Computed values

## bare tungsten(110), bis(diethylamino)silane adsorbed on a full inhibitor layer of (dimethylamino)trimethylsilane (bound by SiMe3(NMe2) → SiC5H14N* + ½ H2; 2.0 per nm²), 1.48 nm² of surface per supercell
optB88-vdW//r²SCAN+rVV10 results
remark: not checked against measurements; it binds more strongly between the inhibitors
adsorption energy for molecular (undissociated) adsorption, negative if favorable: -0.84 eV

## (0001) face of beta-Si₃N₄ with a mixed termination of 6.0 Cl and 6.0 NH per square nanometre, Mo(CO)6 adsorbed, 1.50 nm² of surface per supercell
r²SCAN+rVV10 results
remark: not checked against measurements
adsorption energy for molecular (undissociated) adsorption, negative if favorable: -0.39 eV

## methylated a-SiO₂ representing SiOCH, with surface densities of 2.8 nm⁻² for Si-CH₃ and 1.4 nm⁻² for OH, (diethylamino)trimethylsilane adsorbed, 1.45 nm² of surface per supercell
ωB97M-V//r²SCAN+rVV10 results
remark: not checked against measurements; one patch of a glass that a learned potential made; the slab may have a lower form
adsorption energy for molecular (undissociated) adsorption, negative if favorable: -0.88 eV

## bare C54-TiSi2(001), MoOCl4 adsorbed, 1.57 nm² cell
rev-vdW-DF2//r²SCAN+rVV10 results
remark: not checked against measurements; a lower, reacted state exists; the slab has a lower form
adsorption energy for molecular (undissociated) adsorption, negative if favorable: -6.35 eV

## bare TiN(100), MoO2Cl2 adsorbed on a full inhibitor layer of bis(dimethylamino)dimethylsilane (bound by SiMe2(NMe2)2 → SiC4H12N* + C2H6N*; 1.1 per nm²), less one molecule per cell,, 1.78 nm² cell
rev-vdW-DF2//r²SCAN+rVV10 results
remark: not checked against measurements; its electronic state is in doubt
adsorption energy for molecular (undissociated) adsorption, negative if favorable: -4.42 eV

## bare copper(111), H2O adsorbed on a full inhibitor layer of ethanol (bound by EtOH → C2H5O* + ½ H2; 4.7 per nm²), 1.48 nm² of surface per supercell
optB88-vdW//r²SCAN+rVV10 results
remark: r2SCAN+rVV10 missed its lab check on layers' densities and losses; includes a rearrangement of the surface
adsorption energy for molecular (undissociated) adsorption, negative if favorable: -0.49 eV

## a-Al₂O₃ slab with 7.2 surface OH per nm², MoCl5 adsorbed on a full inhibitor layer of 1,2,4-triazole (bound by triazole + OH* → C2H2N3* + H2O; 2.7 per nm²), less one molecule per cell,, 1.11 nm² of surface per supercell
rev-vdW-DF2//r²SCAN+rVV10 results
remark: not checked against measurements; includes a rearrangement of the surface; one patch of a glass that a learned potential made; the slab has a lower form
adsorption energy for molecular (undissociated) adsorption, negative if favorable: -1.58 eV

## amorphous HfO2 with 6.7 OH per nm², dichlorobis(cyclopentadienyl)hafnium adsorbed on a full inhibitor layer of (dimethylamino)trimethylsilane (bound by SiMe3(NMe2) + H* → SiC3H9* + C2H7N; 2.5 per nm²), 1.19 nm² cell
r²SCAN+rVV10 results
remark: not checked against measurements; one patch of a glass that a learned potential made
adsorption energy for molecular (undissociated) adsorption, negative if favorable: -0.79 eV

## a-TiO₂ slab with 4.1 surface OH per nm², HfCl4 adsorbed on a full inhibitor layer of butylphosphonic acid (bound by BuPO3H2 + OH* → PC4H10O3* + H2O; 3.4 per nm²), 1.46 nm² of surface per supercell
ωB97M-V//r²SCAN+rVV10 results
remark: not checked against measurements; one patch of a glass that a learned potential made
adsorption energy for molecular (undissociated) adsorption, negative if favorable: -1.80 eV

## bare molybdenum(110), MoCl5 adsorbed on a full inhibitor layer of pivalic acid (bound by tBuCOOH → C5H9O* + O* + ½ H2; 2.6 per nm²), 1.54 nm² of surface per supercell
r²SCAN+rVV10 results
remark: not checked against measurements; it binds more strongly between the inhibitors; the adsorbed precursor is ionized, so this holds only at about one per cell
adsorption energy for molecular (undissociated) adsorption, negative if favorable: -1.14 eV

## amorphous MoO₃ surface bearing 4.1 OH groups per square nanometer, a model of the native oxide on Mo metal, tetrakis(dimethylamido)molybdenum adsorbed, 1.46 nm² of surface per supercell
rev-vdW-DF2//r²SCAN+rVV10 results
remark: not checked against measurements; one patch of a glass that a learned potential made
adsorption energy for molecular (undissociated) adsorption, negative if favorable: -3.16 eV

## hydroxylated m-ZrO₂(1̄11) slab carrying 4.5 bridging OH per nm², (dimethylamino)trimethylsilane adsorbed, 1.33 nm² of surface per supercell
ωB97M-V//r²SCAN+rVV10 results
remark: not checked against measurements; includes a rearrangement of the surface
adsorption energy for molecular (undissociated) adsorption, negative if favorable: -1.22 eV

## Cu₂O(100) with a bridging OH density of 5.6 nm⁻², as a model of the native oxide on Cu, bis(ethylcyclopentadienyl)ruthenium adsorbed, 1.43 nm² of surface per supercell
r²SCAN+rVV10 results
remark: not checked against measurements
adsorption energy for molecular (undissociated) adsorption, negative if favorable: -1.11 eV

## H/Si(100)-(2×1) at one H per dimer atom, (cyclopentadienyl)tris(dimethylamido)hafnium adsorbed, 1.18 nm² of surface per supercell
ωB97M-V//r²SCAN+rVV10 results
remark: not checked against measurements
adsorption energy for molecular (undissociated) adsorption, negative if favorable: -0.81 eV

## bare ruthenium(0001), TiCl4 adsorbed, 1.01 nm² of surface per supercell
optB88-vdW//r²SCAN+rVV10 results
remark: not checked against measurements
adsorption energy for molecular (undissociated) adsorption, negative if favorable: -2.89 eV

## disordered RuO2 layer on Ru(0001), with 3.8 OH per nm² (a model of ruthenium's native oxide), tricarbonyl(trimethylenemethane)ruthenium adsorbed on a full inhibitor layer of (dimethylamino)trimethylsilane (bound by SiMe3(NMe2) + H* → SiC3H9* + C2H7N; 2.5 per nm²), 1.57 nm² cell
r²SCAN+rVV10 results
remark: not checked against measurements; one patch of a glass that a learned potential made
adsorption energy for molecular (undissociated) adsorption, negative if favorable: -0.54 eV